Calculated properties

1. MgCd₂Te₃ (Cm), on the lattice of MgZn2Te3: GGA-PBEsol computed minimum direct band gap 1.629 eV
2. monoclinic FeNbO₄ (P2/c), -2% biaxial strain in the (001) plane: HSE max. atomic spin moment ms 4.232 μ_B
3. C6H6N4O2 (P-1), +2% biaxial strain in the (100) plane: SevenNet-0+D3(BJ) (machine-learned potential) E_strain 0.599 meV per atom, average in-plane stress (σxx + σyy)/2 (tensile > 0) 0.519 GPa
4. Ag2CdGeSe3Te (Cm), -0.5% uniaxial strain along [100]: SOGGA E_strain 0.095 meV per atom, uniaxial tensile stress (negative in compression) -0.221 GPa
5. CrWN2 (Pmm2), +1.6% biaxial strain in the (001) plane, other dimensions held: GGA-PBEsol average DOS within approximately ±0.2 eV of the Fermi level 0.647 states/eV per atom, Fermi velocity averaged over the Fermi surface 3.315 10⁵ m/s, E_strain 13.20 meV per atom, average in-plane stress (σxx + σyy)/2 (tensile > 0) 14.76 GPa
6. Co₃RuNi₄Si₄ (Pm): r²SCAN unit-cell edge length a 5.118 angstrom, unit-cell edge length b 3.694 angstrom, lattice constant c 7.016 angstrom, density 7.824 g/cm3, ⟨dNN⟩ 2.294 angstrom
7. NbPtPb (P-62m): LDA computed VBM–CBM gap 0.0 eV
8. Fe₂Co₂Pd₃ (R3m), +2.4% biaxial strain in the (0001) plane: GGA-PBEsol unit-cell edge length a 2.732 angstrom, lattice constant c 42.47 angstrom, density 9.957 g/cm3, ⟨dNN⟩ 2.463 angstrom, minimum distance from Pd to its nearest neighbors 2.588 angstrom, first-shell Pd bond distance (max.) 2.796 angstrom
9. Ba₂Cd₂Sb₂O (I4/mmm), on the lattice of Ba2Sr2Sb2O: r²SCAN ⟨dNN⟩ 2.746 angstrom, average nearest-neighbor distance at the 2-coordinate Cd site 2.545 angstrom
10. BeTe (F-43m), -1.2% uniaxial strain along [110]: r²SCAN cell volume per atom 22 Å^3/atom
11. Sc₂GeAt₂ (R-3m), -3% biaxial strain in the (0001) plane, other dimensions held: OFR2 computed VBM–CBM gap 0.0 eV
12. RbLi₃Al₄H₄ (Pm), on the lattice of RbLi3Ga4H4: ωB97X computed minimum direct band gap 4.742 eV
13. Mn2IrCo2PdGa2 (Pmmm): r²SCAN cell volume per atom 13 Å^3/atom
14. SrCuO₂ (Cmcm), +2% uniaxial strain along [010], other dimensions held: HSE max. atomic spin moment ms 0.716 μ_B, E_strain 2.521 meV per atom, uniaxial tensile stress (negative in compression) 2.849 GPa
15. Cu₂GeTe₃ (Cc): GGA-PBEsol enthalpy of formation -0.1 eV/atom [experiment: Cu2GeTe3 (phase not stated): formation enthalpy -92 kJ/mol (298 K, EMF)]
16. ScAuV2O7 (C2): WC (remark: doubtful: it includes the strain energy of another functional's geometry) enthalpy of formation -2.2 eV/atom